* Ti3MoAl2 in P4/mmm, on the lattice of Ti3MoGa2: DFT-PBEsol DOS near EF (about ±0.2 eV) 0.654 states/eV per atom, free-carrier plasma energy averaged over all directions 2.673 eV, intraband plasma energy for polarisation parallel to the basal plane 2.870 eV, c-axis unscreened plasma energy 2.228 eV, ρ × λ (directional average) 19.81 10⁻¹⁶ Ω m², resistivity–mean free path product in the basal plane 17.27 10⁻¹⁶ Ω m²
* Ti2V3 in Fmmm: AM05 DOS near EF (about ±0.2 eV) 1.732 states/eV per atom
* ScAu4Sn in P6/mmm, on the lattice of YAu4Sn: r2SCAN+SOC DOS near EF (about ±0.2 eV) 0.436 states/eV per atom
* GaInNAs in Pmn21: DFT-PBEsol DOS near EF (about ±0.2 eV) 0.025 states/eV per atom
* LuNi in Pm-3m: DFT (LDA) DOS near EF (about ±0.2 eV) 0.603 states/eV per atom, average electron speed at the Fermi level 6.699 10⁵ m/s
* Sc3Zr in P4/mmm: DFT (r2SCAN) DOS near EF (about ±0.2 eV) 1.482 states/eV per atom, average electron speed at the Fermi level 2.324 10⁵ m/s, free-carrier plasma energy averaged over all directions 3.407 eV, intraband plasma energy for polarisation parallel to the basal plane 3.639 eV, c-axis unscreened plasma energy 2.887 eV, ρ × λ (directional average) 12.33 10⁻¹⁶ Ω m²
* FeZn2Cu in P4/mmm: TM DOS near EF (about ±0.2 eV) 0.447 states/eV per atom, average electron speed at the Fermi level 5.081 10⁵ m/s, DOS spin polarization near EF -33.74 %, largest local magnetic moment (spin contribution) 2.234 Bohr magnetons
* Sn6PbSi3 in R3m: DFT (LDA) DOS near EF (about ±0.2 eV) 0.181 states/eV per atom
* Mg3SnS4 in P4/mmm: HSE12s DOS near EF (about ±0.2 eV) 0.016 states/eV per atom
* CoNiGeSi3 in R3m, -0.8% uniaxial strain along [0001]: hybrid DFT (HSE06) DOS near EF (about ±0.2 eV) 0.153 states/eV per atom, elastic strain energy 0.480 meV per atom, uniaxial normal stress (compression negative) -1.708 GPa
* ScNbSn in P4/nmm: DFT (r2SCAN) DOS near EF (about ±0.2 eV) 0.964 states/eV per atom, free-carrier plasma energy averaged over all directions 3.195 eV, intraband plasma energy for polarisation parallel to the basal plane 3.398 eV, c-axis unscreened plasma energy 2.743 eV, ρ × λ (directional average) 14.43 10⁻¹⁶ Ω m², resistivity–mean free path product in the basal plane 13.33 10⁻¹⁶ Ω m²
* SrScAu2Ga2 in P-3m1: DFT (LDA) DOS near EF (about ±0.2 eV) 0.473 states/eV per atom
* Nb5In3 in Cmmm: hybrid DFT (HSE06) DOS near EF (about ±0.2 eV) 0.471 states/eV per atom
* HfRuCoZn in F-43m, on the lattice of HfRuCoAl: HSEsol DOS near EF (about ±0.2 eV) 0.857 states/eV per atom, DOS spin polarization near EF -76.29 %, largest local magnetic moment (spin contribution) 1.343 Bohr magnetons
* TiRhPt in Imm2: hybrid DFT (HSE06) DOS near EF (about ±0.2 eV) 0.587 states/eV per atom, average electron speed at the Fermi level 4.325 10⁵ m/s
* HfTiSe2Te2 in P2/m, +2% uniaxial strain along [010], other dimensions held: r2SCAN-L DOS near EF (about ±0.2 eV) 0.236 states/eV per atom